First-principles data

With PBE0@PBE, we obtain for the (010) surface of ordered Ge0.5Si0.5O2 in #65 (6.2 Å thick film) an electron affinity of 4.76 eV.
Calculations on the (11-20) surface of MgSnN2 in #156 (6.8 Å thick film) with HSE06 yield an electron affinity of 4.49 eV.
With LDA, we obtain for a two-dimensional structure of ordered MoTe0.5S1.5 in #8 (2-layer stack) (remark: doubtful) an electron affinity of 3.83 eV.
Calculations on a two-dimensional structure of ordered As2S1.5Se1.5 in #8 (2-layer stack) with LDA (remark: doubtful) yield an electron affinity of 4.54 eV.
With HSE06, we obtain for the (110) surface of rock-salt SrO in Fm-3m (5.4 Å film) an electron affinity of 1.57 eV. When SrO (Fm-3m) is measured, the electron affinity is 1 eV.
With PBE, we obtain for the (11-20) surface of AuAsTe2 in P3m1 (7.0 Å film) an electron affinity of 4.18 eV.
With PBEsol, we obtain for the (110) surface of orthorhombic tridymite (SiO2) in #20 (4.4 Å thick film) an electron affinity of 2.89 eV. Measurements on SiO2 (amorphous) find an electron affinity of 0.9 eV (298 K).
With HSE06@PBE, we obtain for the (0001) surface of Si3As3N in P63/m (5.7 Å film) an electron affinity of 4.15 eV.